Simulation summary

formula; case; method; remark; thermochemical threshold energy at 0 K [eV]
the gas-phase ion-pair formation e⁻ + MoO2Cl2(NMe3) → MoOCl2(NMe3)⁺ + O⁻ + e⁻; -; ωB97M-V//ωB97X-D3(BJ); not checked against measurements; 10.96
gas-phase dissociative electron attachment e⁻ + GeMe(NH2) → Ge(NH2) + CH3⁻; -; CCSD(T)//ωB97X-D3(BJ); not checked against measurements; 2.69
the gas-phase dissociative ionization e⁻ + Ti(OtBu) → Ti⁺ + OtBu + 2 e⁻; -; B2GP-PLYP-D3(BJ)//ωB97X-D3(BJ); "not checked against measurements; a ground state's spin is unsure; spin-contaminated"; 10.79
the gas-phase dissociative electron attachment e⁻ + HfOCl2 → HfCl2⁻ + O; -; B2GP-PLYP-D3(BJ)//ωB97X-D3(BJ); not checked against measurements; 6.00
gas-phase dissociative electron attachment e⁻ + SnMe(CF3) → SnMe⁻ + CF3; -; ωB97M-V//ωB97X-D3(BJ); not checked against measurements; 1.71
gas-phase dissociative electron attachment e⁻ + CuCp(thf) → Cu(thf) + Cp⁻; thf: tetrahydrofuran; B2GP-PLYP-D3(BJ)//ωB97X-D3(BJ); not checked against measurements; 1.39
gas-phase ion-pair formation e⁻ + GeCpCl3 → GeCpCl2⁺ + Cl⁻ + e⁻; -; PBE0-D3(BJ)//ωB97X-D3(BJ); not checked against measurements; 7.39
gas-phase dissociative electron attachment e⁻ + GeCl2(NEtMe) → GeCl2 + NEtMe⁻; -; B2GP-PLYP-D3(BJ)//ωB97X-D3(BJ); not checked against measurements; 0.72
MoBr4 + Cl⁺ + 2e⁻ channel in the electron ionization of gas-phase MoClBr4; -; PBE0-D3(BJ)//ωB97X-D3(BJ); not checked against measurements; 14.81
gas-phase DI channel e⁻ + IrF4 → 2e⁻ + IrF3⁺ + F; -; B2GP-PLYP-D3(BJ)//ωB97X-D3(BJ); "not checked against measurements; includes a large, rough spin-orbit shift; a ground state's spin is unsure"; 14.54
gas-phase dissociative ionization e⁻ + Rh(EtCp)(cod) → Rh(EtCp) + cod⁺ + 2 e⁻; cod: 1,5-cyclooctadiene; PBE0-D3(BJ)//ωB97X-D3(BJ); not checked against measurements; 12.03
electron-induced heterolytic cleavage GaOBr → GaBr⁺ + O⁻ in the gas phase; -; r2SCAN-D4//ωB97X-D3(BJ); not checked against measurements; 11.36
the gas-phase dissociative ionization e⁻ + GeCl(NH2)3 → Ge(NH2)3⁺ + Cl + 2 e⁻; -; r2SCAN-D4//ωB97X-D3(BJ); not checked against measurements; 10.35
gas-phase Br⁺ formation via e⁻ + CdBr → Cd + Br⁺ + 2e⁻; -; r2SCAN-D4//ωB97X-D3(BJ); not checked against measurements; 13.53
gas-phase DI channel e⁻ + CaBr2 → 2e⁻ + CaBr⁺ + Br; -; r2SCAN-D4//ωB97X-D3(BJ); not checked against measurements; 10.31
gas-phase ion-pair formation e⁻ + SiH3(OMe) → SiH3⁻ + OCH3⁺ (rearranged) + e⁻; -; ωB97M-V//ωB97X-D3(BJ); not checked against measurements; 10.41
gas-phase dissociative electron attachment e⁻ + HfCl2(NEt2) → HfCl(NEt2) + Cl⁻; -; PBE0-D3(BJ)//ωB97X-D3(BJ); "not checked against measurements; the spin-orbit correction may lower a closed shell slightly too much"; 1.75
electron-induced heterolytic cleavage RhO2 → RhO⁺ + O⁻ in the gas phase; -; CCSD(T)//ωB97X-D3(BJ); "not checked against measurements; some of this molecule's thresholds have a large triples correction"; 11.94
gas-phase dissociative electron attachment e⁻ + GeMe3(NEtMe) → GeMe2(NEtMe) + CH3⁻; -; B2GP-PLYP-D3(BJ)//ωB97X-D3(BJ); not checked against measurements; 3.27
gas-phase dissociative electron attachment e⁻ + ZnCl(OEt) → ZnCl + OEt⁻; -; PBE0-D3(BJ)//ωB97X-D3(BJ); not checked against measurements; 1.82
gas-phase dissociative ionization e⁻ + 4-NCC6H4NH2 → C6H6N (SMILES Nc1cc[c]cc1) + CN⁺ + 2 e⁻; parent molecule: 4-aminobenzonitrile; ωB97M-V//ωB97X-D3(BJ); -; 20.04
the gas-phase dissociative ionization e⁻ + NiF → Ni + F⁺ + 2 e⁻; -; r2SCAN-D4//ωB97X-D3(BJ); "not checked against measurements; an electronic state is unsure"; 21.91
gas-phase dissociative ionization e⁻ + IrCp(CO)(SMe2) → Ir(CO)(SMe2)⁺ + Cp + 2 e⁻; -; PBE0-D3(BJ)//ωB97X-D3(BJ); "not checked against measurements; a ground state's spin is unsure"; 10.88
electron-attachment-induced fragmentation of vapor-phase CBr2I2 into CBr2I⁻ and neutral I; -; B2GP-PLYP-D3(BJ)//ωB97X-D3(BJ); not checked against measurements; -0.62
the gas-phase dissociative electron attachment e⁻ + FCN → CN + F⁻; parent molecule: cyanogen fluoride; CCSD(T)//ωB97X-D3(BJ); not checked against measurements; 1.85
electron-induced heterolytic cleavage HfCl2(OH) → HfCl(OH)⁺ + Cl⁻ in the gas phase; -; B2GP-PLYP-D3(BJ)//ωB97X-D3(BJ); not checked against measurements; 8.68
the gas-phase dissociative electron attachment e⁻ + GeEt3Cl → GeEt3⁻ + Cl; -; ωB97M-V//ωB97X-D3(BJ); not checked against measurements; 3.23
gas-phase ion-pair formation e⁻ + SiH3(SiMe3) → SiH3⁻ + SiMe3⁺ + e⁻; -; ωB97M-V//ωB97X-D3(BJ); not checked against measurements; 8.01
gas-phase dissociative ionization e⁻ + GaMe2(SiCl3) → GaMe2⁺ + SiCl3 + 2 e⁻; -; r2SCAN-D4//ωB97X-D3(BJ); not checked against measurements; 8.91
gas-phase dissociative ionization e⁻ + Si(nBu)Cl2 → SiCl2⁺ + nBu + 2 e⁻; -; r2SCAN-D4//ωB97X-D3(BJ); not checked against measurements; 11.33
gas-phase DI channel e⁻ + SiF3(NH2) → 2e⁻ + SiF2(NH2)⁺ + F; -; r2SCAN-D4//ωB97X-D3(BJ); not checked against measurements; 14.52
electron-attachment-induced fragmentation of vapor-phase SiF2Cl2 into SiFCl2⁻ and neutral F; -; PBE0-D3(BJ)//ωB97X-D3(BJ); not checked against measurements; 3.80